| Compound | Symmetry | System | Theory | Calculated bandgap [eV] |
|---|---|---|---|---|
| tetragonal Cu3NbV2 | P4/mmm | - | hybrid DFT (HSE06) | 0.00 |
| NaHS | P4/nmm | - | DFT (LDA) | 3.02 |
| orthorhombic Ni2CoTa | Amm2 | +3% biaxial strain in the (001) plane | SCAN | 0.00 |
| y-Y2Si2O7 | - | -1% biaxial strain in the (010) plane | hybrid DFT (HSE06) | 7.12 |
| cubic TaRb2Br6 | Fm-3m | on the lattice of Cs2TaBr6 | DFT (LDA) | 0.00 |
| orthorhombic PdCN2 | Cmcm | on the lattice of NiCN2 | PBEsol+DMFT | 0.00 |
| Ba2Au5BiSb2 | P-4m2 | - | hybrid DFT (HSE06) | 0.00 |
| RbCdSbCl6 | P312 | - | ωB97X | 8.76 |